Simulation summary

[MACE-MPA-0 (machine-learned potential)] Pt₃Pd₂Cu (space group P3̄m1), (101̄0) slab, slab thickness = 4.7 Å: specific surface energy = 1.70 J m⁻²
[PBEsol] Cu3GeO4, (010) film, about 11 Å thick (on the ordered crystal's own axes): lattice parameter along the a axis = 5.208 Å, lattice parameter b = 6.402 Å, mean NN distance = 1.839 Å, height difference Δz between the highest and lowest atoms = 9.437 Å
[vdW-DF2] La2ZnIn (space group P4/mmm), (110) surface, 13.3 Å film: work function φ = 3.50 eV
[PET-MAD-S 1.6 (machine-learned potential)] ZrNbGe₂Sb₂ (space group P4mm), neutral antisite Zr on the Ge sublattice, 24-atom simulation cell, with respect to the elemental phases: formation enthalpy = 1.91 eV
[r2SCAN] fluorite-type PtAl₂, Ag substitutional on Al, substitution level 1/16: mean density of states in a window of roughly ±0.4 eV centred on EF = 0.375 states/eV per atom
[HISS] BSe (space group Fmm2), 2D form, 3-layer: theoretical min. direct gap = 4.350 eV
[PBEsol] V₆Fe₇ (space group R3̄m) (remark: doubtful): atomic volume = 11.5 Å^3/atom
[MACE-MPA-0 (machine-learned potential)] HfTaVC2 (space group R3m), (11-20) surface, 4.7 Å film: specific surface energy = 2.44 J m⁻²